DFT results

Task: estimate the harmonic transition-state theory on r²SCAN+rVV10//rev-vdW-DF2 result for the surface reaction Al(CH₃)₃* → Al(CH₃)₂* + CH₃* on the (101̄5) facet of Ru precovered with 1.8 acac nm⁻² (1.69 nm² cell, acac: acetylacetonate) (remark: the same calculation in rev-vdW-DF2 missed its lab check on clean surfaces' barriers; may be too fast, as any rise to the separated fragments isn't counted).
Answer: log10 k_fwd (s⁻¹) at 200 °C 12.0, log10 k_fwd (s⁻¹) at 300 °C 12.1, log10 k_fwd (s⁻¹) at 400 °C 12.2 and log10 of the reactive uptake coefficient at 300 °C, excluding site blocking by the layer 0.0

Q: What does harmonic transition-state theory on rev-vdW-DF2 give for H transfer to the surface (SiH₃CH₃* → SiH₂CH₃* + H*) on the Si-terminated C54-TiSi₂(111) slab with a preadsorbed Si adlayer of 8.8 atoms nm⁻² (1.36 nm² cell) (remark: this method missed its lab check on clean surfaces' barriers)?
A: The log10 k_fwd (s⁻¹) at 200 °C is 2.6, the log10 k_fwd (s⁻¹) at 300 °C is 4.2, the log10 k_fwd (s⁻¹) at 400 °C is 5.3, the log10 of the reverse rate coefficient in s⁻¹ per surface site at 300 °C, for unit coverages of the reacting species is -0.1 and the log10 of the reaction probability per incident gas molecule at 300 °C is -8.1.